Simulation summary

At the PBEsol + Landauer transport level, the Σ5(210)[001] symmetric tilt GB in fcc Rh (remark: the same calculation in r2SCAN missed its lab check) shows a specific resistance of 0.318 fΩ m², a mean electron reflection probability of 42.7 % and a Landauer conductance per area of 1.343 ×10¹⁵ S/m². At the r2SCAN + Landauer transport level, the θ-CuAl2(110) homojunction with Al/Al2 terminations and an interfacial N coverage of 11.5 atoms nm⁻² (stack order bottom → top, close-packed rows ∥) (remark: this method missed its lab check on sharp joins of pure metals; an idealized interface) shows a specific resistance of 6.32 fΩ m², a mean electron reflection probability of 84.9 % and a Landauer conductance per area of 0.1344 ×10¹⁵ S/m². At the PBEsol + Landauer transport level, the Σ61 (11 1 0)[001] symmetric tilt grain boundary in bcc Mo (remark: the same calculation in r2SCAN missed its lab check) shows a specific resistance of 0.306 fΩ m², a mean electron reflection probability of 28.1 % and a Landauer conductance per area of 0.9162 ×10¹⁵ S/m². According to PBEsol + Landauer transport, two hcp ruthenium(0001) electrodes joined by 7 chlorine atoms per square nanometre (stack order bottom → top, close-packed rows ∥) (remark: the same calculation in r2SCAN missed its lab check on sharp joins of pure metals; an idealized interface) has a specific resistance of 0.895 fΩ m², a mean electron reflection probability of 60.2 % and a Landauer conductance per area of 0.6724 ×10¹⁵ S/m². At the PBEsol + Landauer transport level, ruthenium replacing aluminum at an asymmetric Σ27 (1 -4 1)/(-11 -4 5) grain boundary with 35.4° misorientation in CsCl-structured RuAl (energetically preferred among the arrangements tried, N_antisite/A = 7.06 nm⁻²) (remark: the same calculation in r2SCAN missed its lab check on pure metals' clean boundaries; without spin, though a magnetic state lies lower) shows a specific resistance of 1.87 fΩ m², a mean electron reflection probability (incident from the (1 -4 1) grain) of 71.0 %, a mean electron reflection probability (incident from the (-11 -4 5) grain) of 71.8 % and a Landauer conductance per area of 0.3824 ×10¹⁵ S/m². At the LAK + Landauer transport level, the Σ67 (776)[1-10] symmetric tilt grain boundary in bcc Ta (remark: the same calculation in r2SCAN missed its lab check; may depend on the cell's size) shows a specific resistance of 0.994 fΩ m², a mean electron reflection probability of 61.9 % and a Landauer conductance per area of 0.6224 ×10¹⁵ S/m². At the r2SCAN + Landauer transport level, the Σ5(210)[001] symmetric tilt GB in fcc Ag (remark: this method missed its lab check) shows a specific resistance of 0.189 fΩ m², a mean electron reflection probability of 14.4 % and a Landauer conductance per area of 0.7626 ×10¹⁵ S/m². At the PBEsol with spin–orbit coupling + Landauer transport level, the asymmetric 33.6° grain boundary (-2 -13 5)/(-3 -3 2) (Σ33) in CsCl-type IrAl (remark: the same calculation in r2SCAN missed its lab check on pure metals' clean boundaries; a lower structure may exist; a form of nearly equal energy has another resistance; may not be converged) shows a specific resistance of 8.69 fΩ m², a mean electron reflection probability (incident from the (-2 -13 5) grain) of 73.1 %, a mean electron reflection probability (incident from the (-3 -3 2) grain) of 72.5 % and a Landauer conductance per area of 0.08380 ×10¹⁵ S/m². According to LAK + Landauer transport, the asymmetric 56° grain boundary (-1 1 -10)/(1 0 1) in C11b MoSi2 (remark: the same calculation in r2SCAN missed its lab check on pure metals' clean boundaries; a form of nearly equal energy has another resistance; sensitive to the cell, as the crystal has few channels) has a specific resistance of 28.6 fΩ m², a mean electron reflection probability (incident from the (-1 1 -10) grain) of 76.6 %, a mean electron reflection probability (incident from the (1 0 1) grain) of 76.3 % and a Landauer conductance per area of 0.02674 ×10¹⁵ S/m². According to r2SCAN + Landauer transport, fcc Cu(111) / ≈15 Å melt-quenched a-TaN / fcc Cu(111) (lowest-energy of 3 small samples, listed bottom to top, close-packed rows parallel, both leads aligned) (remark: this method missed its lab check on sharp joins of pure metals; a learned potential made the glass) has a specific resistance of 6.39 fΩ m², a mean electron reflection probability of 87.7 % and a Landauer conductance per area of 0.1373 ×10¹⁵ S/m². At the r2SCAN + Landauer transport level, the hcp Ru(0001) / 11 atomic planes of Ta-terminated WC-type TaN(0001) / hcp Ru(0001) junction (written from the bottom layer up, lattice-matched with 16:13:16 surface cells, strains up to 1.4%, close-packed rows misoriented by 14° at the lower interface and 14° at the upper) (remark: this method missed its lab check on sharp joins of pure metals; an idealized interface; tunneling, so only an order of magnitude) shows a specific resistance of 72.2 fΩ m², a mean electron reflection probability of 99.2 % and a Landauer conductance per area of 0.01373 ×10¹⁵ S/m². At the LAK + Landauer transport level, the Σ67 (337)[1-10] symmetric tilt grain boundary in fcc Cu (remark: the same calculation in r2SCAN missed its lab check; a lower structure may exist; may depend on the cell's size; the boundary changed form in its last relaxation) shows a specific resistance of 0.0960 fΩ m², a mean electron reflection probability of 9.78 % and a Landauer conductance per area of 1.019 ×10¹⁵ S/m². According to r2SCAN + Landauer transport, the C54 TiSi2(001) homojunction with 11.9 Cl at./nm² at the interface (stacking order from bottom to top, parallel close-packed directions, axes chosen so that a < b < c) (remark: this method missed its lab check on sharp joins of pure metals; an idealized interface; a lower structure may exist) has a specific resistance of 85.4 fΩ m², a mean electron reflection probability of 97.9 % and a Landauer conductance per area of 0.01146 ×10¹⁵ S/m². At the LAK + Landauer transport level, the Σ3 (110) twist grain boundary in rock-salt ZrN (remark: the same calculation in r2SCAN missed its lab check on pure metals' clean boundaries) shows a specific resistance of 2.78 fΩ m², a mean electron reflection probability of 76.0 % and a Landauer conductance per area of 0.2729 ×10¹⁵ S/m². According to r2SCAN + Landauer transport, the Σ9 (221)[1-10] symmetric tilt grain boundary in L12 Al3Sc (remark: this method missed its lab check on pure metals' clean boundaries) has a specific resistance of 1.73 fΩ m², a mean electron reflection probability of 49.2 % and a Landauer conductance per area of 0.2836 ×10¹⁵ S/m². At the LAK + Landauer transport level, the bcc Mo(110) / 15.5 O atoms per nm² / fcc Cu(111) junction (listed from the bottom up, matched at 11:14 surface cells, strained by up to 1.7%, each crystal's close-packed rows turned from the last one's by 4°) (remark: the same calculation in r2SCAN missed its lab check on sharp joins of pure metals; an idealized interface) shows a specific resistance of 8.15 fΩ m², a mean electron reflection probability (incident from the lower Mo) of 90.0 %, a mean electron reflection probability (incident from the upper Cu) of 90.1 % and a Landauer conductance per area of 0.1105 ×10¹⁵ S/m².